Simulation summary

## Si (silicon), Sn_Si-Siᵢ associate
HSE06 results
remark: shallow levels aren't counted
highest stable charge: 2 e
lowest stable charge: -1 e

## monoclinic hafnium oxide [P2₁/c], Ti_Hf-Zr_Hf associate
HSE06 results
remark: shallow levels aren't counted
highest stable charge: 1 e
lowest stable charge: -2 e

## 4H-silicon carbide, point defect S_C
HSE06 results
remark: shallow levels aren't counted
highest stable charge: 2 e
lowest stable charge: 0 e

## GaN (gallium nitride), P_N-V_N associate
HSE06 results
remark: shallow levels aren't counted
highest stable charge: 3 e
lowest stable charge: -1 e